Simulation summary

1. ordered Hf0.5Zr0.5O2 (P21), Re(Zr), ordered alloy: r2SCAN rhenium Bader net charge at a total defect charge of -3 1.00 e, rhenium Bader net charge at a total defect charge of -5 0.45 e
2. ordered Mg0.5Zn0.5Se (P-4m2), Re(Mg), ordered alloy: r²SCAN+rVV10 rhenium Bader net charge at a total defect charge of +3 1.06 e, rhenium Bader net charge at a total defect charge of +2 0.96 e, rhenium Bader net charge at a total defect charge of +1 0.82 e